Simulation summary

According to r²SCAN, neutral interstitial chlorine in LaSeCl (#62) (calculated in a cell of 24 atoms) has a largest shift of a host atom of 1.580 Å.
At the r²SCAN level, neutral interstitial gold in cesium gold manganese bromide (Cs2AuMnBr6) (#139) (calculated in a cell of 30 atoms) shows a largest shift of a host atom of 0.471 Å.
According to r²SCAN, a neutral Ca vacancy in CaMg4Rh (Pmma) (48-atom cell) has a largest shift of a host atom of 0.134 Å.
At the r²SCAN level, a neutral vacant carbon site (site 1 of 2) in NbTi5C2N4 (#156) (calculated in a cell of 48 atoms) (remark: doubtful: the cells may differ in a second way, such as a distortion that only some of them made, so their differences needn't come from the stated change) shows a largest shift of a host atom of 0.109 Å.
According to r²SCAN, neutral interstitial boron in intermetallic LaIr3Zn2 (#191) (calculated in a cell of 36 atoms) has a largest shift of a host atom of 0.559 Å.
According to r²SCAN, a neutral vacant cesium site (next to 1 As) in Cs4AsI (#166) (calculated in a cell of 24 atoms) has a largest shift of a host atom of 0.276 Å.
At the r²SCAN level, a neutral H interstitial in ScAgGa (P-6m2) (36-atom cell) shows a largest shift of a host atom of 0.253 Å.
According to r²SCAN, neutral interstitial hydrogen in PdRb2SSe (#36) (calculated in a cell of 30 atoms) has a largest shift of a host atom of 0.192 Å.
At the r²SCAN level, a neutral Y interstitial in CaYSeS (R3m) (28-atom cell) shows a largest shift of a host atom of 2.490 Å.
According to HSE, a neutral O interstitial in Hf3TiO8 (P-43m) (24-atom cell) has a largest shift of a host atom of 0.786 Å.
At the r²SCAN level, a neutral S interstitial in Cu2CdSnS3Se (Cm) (32-atom cell) shows a largest shift of a host atom of 0.911 Å.
At the r²SCAN level, neutral interstitial copper in indium gallium phosphide (InGa5P6) (#115) (calculated in a cell of 24 atoms) shows a largest shift of a host atom of 0.095 Å.